Compound, Symmetry, Method, Result
monoclinic ordered In₀.₂Al₀.₈N, "P2₁, #4", HSE06, formation energy -1.18 eV per atom
Ti2Fe3Al, R-3m, PBEsol, net magnetization 0.54 μB/atom
trigonal AlHgSb₃Si, "P3m1, #156", r2SCAN+rVV10, ρ_calc 5.87 g/cc; signed distance to the hull of all other phases (positive above) 170 meV atom⁻¹; cohesion energy 2.86 eV per atom; N(E_F) 0.33 per eV per atom
Bi4IrO9, P1, HSE06, calculated VBM–CBM gap 0.99 eV